monoclinic ZrO2 (space group P21/c), Lu substituting for Zr, 25% Lu by AM05 => net spin moment of the cell 0.986 μB, largest spin moment on one atom 0.230 μB
NbVMo2 (space group Fm-3m), (110) surface, 4.4 Å film by DFT-r2SCAN => density of states within about 0.2 eV of the Fermi level 1.090 states/eV per atom
hexagonal Ta$_4$InC$_3$ (space group P6$_3$/mmc) by PET-OMat-S (machine-learned potential) => formation energy -0.56 eV per atom
Ga4GeSb2Te (space group I-42m), (100) surface, 15.1 Å film by HISS => electron affinity 3.80 eV
rhombohedral NaLuPo$_2$ (11$\bar{2}$0) (space group R$\bar{3}$m), 6.6 Å thick by DFT-r2SCAN => ionization potential 4.34 eV
hexagonal V$_2$IrC (space group P6$_3$/mmc) by DFT-HSE06 => theoretical band gap 0.00 eV
orthorhombic TaRu (110) (space group Cmmm), 9.0 Å thick by DFT-HSE06 => work function 4.56 eV
tetragonal GdFe$_2$B$_2$ (space group I4/mmm) by TM => density of states within about 0.2 eV of the Fermi level 0.664 states/eV per atom, spin polarisation near the Fermi level -42.82 %, largest spin moment on one atom 6.814 μB
BaYCuTe3 (space group Cmcm), Sb substituting for Te (6-fold site), 1 in 18 by mTASK => theoretical widest gap near the Fermi level 1.486 eV, theoretical gap between filled and empty levels 0.000 eV
trigonal LaAgCdP$_2$ (space group P3m1) by DFT-r2SCAN => lattice constant a 4.306 Å, lattice constant c 7.018 Å
trigonal MgZrPd (space group P31m) by r2SCAN+SOC => density of states within about 0.4 eV of the Fermi level 0.792 states/eV per atom
Hf4CoAg (space group P4/mmm), (110) surface, 8.9 Å film by DFT-HSE06 (remark: doubtful: it includes the strain energy of another functional's geometry) => surface energy 2.04 J/m²
orthorhombic In$_5$AlAs$_2$Sb$_4$ (space group Pmm2), V$_{In}^{0}$ (site 1 of 5), supercell of 24 atoms by DFT-r2SCAN => density of states within about 0.4 eV of the Fermi level 0.335 states/eV per atom
In4Al3As6Sb (space group Cm), neutral As vacancy (site 2 of 6), 42-atom cell by DFT-r2SCAN (remark: doubtful: the moment doesn't fit the electron count, so bands are partly filled on this k-mesh) => net spin moment of the cell 0.875 μB, largest spin moment on one atom 0.089 μB
Pb3Se2Te (space group P-3m1), (11-20) surface, 4.4 Å film by DFT-r2SCAN => mean distance to the nearest neighbour 2.864 Å, distance between the film's outermost nuclei 2.277 Å, shortest distance between two atoms 2.826 Å
monoclinic Ca$_2$Cu$_2$Sn (space group C2/c) by DFT-PBEsol => density of states within about 0.2 eV of the Fermi level 0.344 states/eV per atom